transition-state theory on optB88-vdW//r2SCAN+rVV10 predicts that the reaction [C4H9S]* + HfCpCl3 → Cl* + [C4H9S]Hf(C5H5)Cl2 (HfCpCl3 = trichloro(cyclopentadienyl)hafnium) at a full inhibitor layer of butanethiol (bound by BuSH + OH* → C4H9S* + H2O; 3.3 per nm²) on amorphous HfO2 surface with an OH density of 6.7 nm⁻² (1.19 nm² cell, gas at 10 Pa) (remark: not checked against measurements; from a constrained structure, not a true saddle; in the adsorbed product the ligand only bridges to the surface; one patch of a glass that a learned potential made; the constraint may raise the top; the products lie above the transition state; with estimated vibrations) has a log k_b (base 10, backward reaction, s⁻¹) at 250 °C of 9.6.
transition-state theory on optB88-vdW//r2SCAN+rVV10 gives the reaction [C7H6O]* + Ru(tmm)(CO)3 → [C7H6O]Ru(tmm)(CO)2* + CO (Ru(tmm)(CO)3 = tricarbonyl(trimethylenemethane)ruthenium) at a full inhibitor layer of benzaldehyde (bound by benzaldehyde → benzaldehyde*; 2.2 per nm²) on clean TiN (100) facet (1.78 nm² cell, gas at 10 Pa) (remark: not checked against measurements; a higher saddle may lie on the way; an unconfirmed saddle; its electronic state is in doubt; other bonds change too; with estimated vibrations) a log k_b (base 10, backward reaction, s⁻¹) at 250 °C of 8.3.
transition-state theory on rev-vdW-DF2//r2SCAN+rVV10 gives the reaction Hf(NMe2)4 → C8H23HfN4* + H* (by C-H scission, on the surface's metal atoms; Hf(NMe2)4 = tetrakis(dimethylamido)hafnium) at a full inhibitor layer of aniline (bound by aniline → C6H6N* + ½ H2; 3.5 per nm²), less one molecule per cell, on W(110) with a (2×1) array of threefold-coordinated O adatoms at a coverage of 0.5 ML (1.70 nm² cell, gas at 10 Pa) (remark: not checked against measurements; a product has no bond to the surface, and might desorb; with estimated vibrations) a log k_b (base 10, backward reaction, s⁻¹) at 250 °C of 11.3.
transition-state theory on rev-vdW-DF2//r2SCAN+rVV10 predicts that the reaction MoCl5 → MoCl5* (between the inhibitors) at a full inhibitor layer of butanethiol (bound by BuSH → C4H9S* + ½ H2; 5.9 per nm²), less one molecule per cell, on bare Cu(100) (1.01 nm² cell, gas at 10 Pa) (remark: not checked against measurements; from a constrained structure, not a true saddle; the inhibitors move aside, over an unknown barrier; the reference layer relaxed to a lower form; the top may be a constrained point on the way into the layer; with estimated vibrations) has a log k_b (base 10, backward reaction, s⁻¹) at 400 °C of 6.4.